{"formula": "bixbyite In2O3", "sg": "Ia-3", "case": "Mo on In's site, charge +2, spin 1/2, on the In site with 6 O at a mean 2.19 Å, about C2 symmetry, nucleus: Mo with 6 O at 1.87 to 2.19 Å, part of the defect and with the most spin", "xc": "r²SCAN on HSE06 geometries", "remark": "transition-metal guests' couplings missed their lab check; the orbital term is left out, and may be large", "isotropic ⁹⁵Mo hyperfine coupling a [MHz]": 80.6, "axial ⁹⁵Mo hyperfine coupling b (A∥ = a + 2b) [MHz]": 31.4}
{"formula": "w-aluminum nitride", "case": "Mo incorporated on the Al sublattice, charge +2, spin 1/2, about Cs symmetry, nucleus: Mo with 4 N at 1.88 to 1.95 Å, part of the defect and with the most spin", "xc": "DD-PBE0 on HSE06 geometries", "remark": "transition-metal guests' couplings missed their lab check; the orbital term is left out, and may be large", "isotropic ⁹⁵Mo hyperfine coupling a [MHz]": 74.6, "axial ⁹⁵Mo hyperfine coupling b (A∥ = a + 2b) [MHz]": 30.9}